First-principles data

crystal, symmetry, system, theory, remark, result
orthorhombic TiRh6Al5, "Cmmm, no. 65", "neutral vacancy on the Al sublattice (V_Al) (site 1 of 3), cell size N_atoms = 36", HISS, -, density of states N(E) averaged over approximately E_F ± 0.4 eV 0.192 states/eV per atom
orthorhombic copper germanium sulfide, "Imm2, no. 44", "F at the S position (F_S) (next to 2 Cu and 2 Ge), 1 of 15 replaced", vdW-DF3-opt1, -, density of states N(E) averaged over approximately E_F ± 0.4 eV 0.264 states/eV per atom
hexagonal Mn6Co6WGe5, "P-62m, no. 189", pair in the middle configuration, PBEsol, -, density of states N(E) averaged over approximately E_F ± 0.4 eV 0.913 states/eV per atom; spin polarisation near the Fermi level -15.16 %; largest single-site spin moment (m_max) 2.564 Bohr magnetons
Nb2VN3, R32, "neutral V-on-Nb antisite, 24-atom cell", LAK, -, density of states N(E) averaged over approximately E_F ± 0.4 eV 0.149 states/eV per atom
cubic RuIr7, "Fm-3m, no. 225", -, optB86b-vdW, -, density of states N(E) averaged over approximately E_F ± 0.4 eV 0.962 states/eV per atom
monoclinic SnAu2SbBi2, "Cm, no. 8", -, optB88-vdW, -, density of states N(E) averaged over approximately E_F ± 0.4 eV 0.365 states/eV per atom
Mg5Au3, I4/mcm, -, r2SCAN-L, -, density of states N(E) averaged over approximately E_F ± 0.4 eV 0.273 states/eV per atom
monoclinic Co2PtNi6, "C2/m, no. 12", -, r²SCAN, -, density of states N(E) averaged over approximately E_F ± 0.4 eV 1.025 states/eV per atom; spin polarisation near the Fermi level -73.05 %; largest single-site spin moment (m_max) 1.940 Bohr magnetons
orthorhombic AuAsTe, "Pnma, no. 62", -, HISS, -, density of states N(E) averaged over approximately E_F ± 0.4 eV 0.203 states/eV per atom
Ga4AlAsSb4, R3m, -, PBEsol, -, density of states N(E) averaged over approximately E_F ± 0.4 eV 0.053 states/eV per atom
tetragonal LaIr2Ga2, "I4/mmm, no. 139", "neutral La antisite on the Ga site (La_Ga), cell size N_atoms = 25", PBEsol, -, density of states N(E) averaged over approximately E_F ± 0.4 eV 0.427 states/eV per atom
Ti2Co3Sn2, R3m, -, SOGGA11, -, density of states N(E) averaged over approximately E_F ± 0.4 eV 0.597 states/eV per atom; spin polarisation near the Fermi level 32.88 %; largest single-site spin moment (m_max) 0.597 Bohr magnetons
tetragonal Rb2NaNbOF5, "I4mm, no. 107", "S at the F position (S_F) (4-fold site), 1 of 20 replaced", vdW-DF, "doubtful: the average over energy may be far from the value at the Fermi level itself, and can even change the other way", density of states N(E) averaged over approximately E_F ± 0.4 eV 0.276 states/eV per atom
tetragonal WFeCo2, "P4/mmm, no. 123", "Cu at the Fe position (Cu_Fe), 1 of 8 replaced", PBEsol, -, density of states N(E) averaged over approximately E_F ± 0.4 eV 0.927 states/eV per atom
orthorhombic Ag14SnGe, "Amm2, no. 38", -, HISS, -, density of states N(E) averaged over approximately E_F ± 0.4 eV 0.246 states/eV per atom
tetragonal Ba2Zn, "I4/mmm, no. 139", "Ag at the Zn position (Ag_Zn), 1 of 9 replaced", HSE06, -, density of states N(E) averaged over approximately E_F ± 0.4 eV 0.856 states/eV per atom
monoclinic NbTi5O12, "C2/m, no. 12", "neutral vacancy on the O sublattice (V_O) (site 4 of 5), cell size N_atoms = 36", GFN1-xTB (tight binding), -, density of states N(E) averaged over approximately E_F ± 0.4 eV 0.647 states/eV per atom
CaBe2Ge2-type ThCo2P2, -, "Sb at the P position (Sb_P) (4-fold site), 1 of 12 replaced", vdW-DF2, -, density of states N(E) averaged over approximately E_F ± 0.4 eV 0.525 states/eV per atom; spin polarisation near the Fermi level 1.44 %; M_tot per cell 3.85 Bohr magnetons; largest single-site spin moment (m_max) 0.786 Bohr magnetons
fluorite-type platinum dialuminide, "Fm-3m, no. 225", "Pd at the Al position (Pd_Al), 1 of 16 replaced", r²SCAN, -, density of states N(E) averaged over approximately E_F ± 0.4 eV 0.382 states/eV per atom
rhombohedral TaMo7, "R-3m, no. 166", "vanadium at the Mo position (site 2 of 4), 1 of 28 replaced", PBEsol, -, density of states N(E) averaged over approximately E_F ± 0.4 eV 0.517 states/eV per atom
rhombohedral Ag6Al, "R-3, no. 148", -, LAK, -, density of states N(E) averaged over approximately E_F ± 0.4 eV 0.269 states/eV per atom
tetragonal Sr2Pt4AlGe3, "P-4m2, no. 115", "neutral vacancy on the Pt sublattice (V_Pt) (site 1 of 3), cell size N_atoms = 30", HSE06, -, density of states N(E) averaged over approximately E_F ± 0.4 eV 0.406 states/eV per atom
IrBi3O7, Cmcm, "P substituting for Bi (4-fold site), 1 in 12", r²SCAN, doubtful: the cell's symmetry or starting geometry may have kept it from a lower structure, density of states N(E) averaged over approximately E_F ± 0.4 eV 0.319 states/eV per atom
CuAu-type NiPt, -, "Mo at the Pt position (Mo_Pt), 1 of 16 replaced", BEEF-vdW, -, density of states N(E) averaged over approximately E_F ± 0.4 eV 1.433 states/eV per atom; spin polarisation near the Fermi level -28.14 %; M_tot per cell 11.22 Bohr magnetons; largest single-site spin moment (m_max) 0.588 Bohr magnetons